Calculated properties

Ca2Ni3Sn2 intermetallic (space group Pmma, No. 51); DFT-r2SCAN; width of the photon-energy range with hyperbolic dispersion 0.00 eV; mean ε2 over 800–2500 nm (interband only, no Drude term) 31
TiFeRhSn intermetallic (space group F-43m, No. 216); r²SCAN+SOC; MAE per unit volume -0.29 MJ/m³; MAE -0.11 meV per magnetic atom
AuHg3Br (gold mercury bromide) (space group R-3m, No. 166); r²SCAN+rVV10; Br-site Vzz 13.6 ×10²¹ V/m²; electric field gradient asymmetry η at the bromine nucleus 0.00; magnitude of e²qQ/h at the Br site 102 MHz; highest-frequency Br NQR line 50.9 MHz
CsUNb2O8 (cesium uranium niobium oxide) (space group P-3m1, No. 164); r²SCAN+U shifted to the HSE06 gap; absorption threshold for vertical transitions at α = 1 μm⁻¹ 5.04 eV; calculated offset of the absorption onset above the band gap 1.29 eV; absorption threshold for vertical transitions at α = 10 μm⁻¹ 5.24 eV; absorption coefficient at 589 nm from direct transitions 0.00 per μm; maximum theoretical PV efficiency for a 0.5-micrometer-thick absorber (direct absorption only) 0.0 %